Computed values

formula, theory, remark, thermodynamic threshold energy at 0 K [eV]
dissociative ionization of gaseous Mg(OH) to Mg + OH⁺ + 2 e⁻ by electron impact, B2GP-PLYP-D3(BJ)//ωB97X-D3(BJ), not checked against measurements, 16.03
appearance of O⁺ from gaseous SiOBr under electron impact (co-products: SiBr + 2 e⁻), B2GP-PLYP-D3(BJ)//ωB97X-D3(BJ), not checked against measurements, 19.26
the gas-phase ion-pair formation e⁻ + WO2Br → WOBr⁺ + O⁻ + e⁻, CCSD(T)//ωB97X-D3(BJ), not checked against measurements; some of this molecule's thresholds have a large triples correction, 14.11
gas-phase dissociative electron attachment e⁻ + W(NtBu)2(NMe2)2 → W(NtBu)(NMe2)2 + NtBu⁻, r2SCAN-D4//ωB97X-D3(BJ), not checked against measurements, 5.13
the gas-phase dissociative ionization e⁻ + AlH(SMe) → Al(SMe) + H⁺ + 2 e⁻, CCSD(T)//ωB97X-D3(BJ), not checked against measurements, 15.39
gas-phase dissociative ionization e⁻ + GaMe2(SiH3) → GaMe2⁺ + SiH3 + 2 e⁻, B2GP-PLYP-D3(BJ)//ωB97X-D3(BJ), not checked against measurements, 8.81
gas-phase DEA channel In(OH)₂ + e⁻ → In(OH) + OH⁻, r2SCAN-D4//ωB97X-D3(BJ), not checked against measurements, 0.26
the gas-phase ion-pair formation e⁻ + HfF2(OH)2 → HfF(OH)2⁺ + F⁻ + e⁻, r2SCAN-D4//ωB97X-D3(BJ), not checked against measurements, 10.54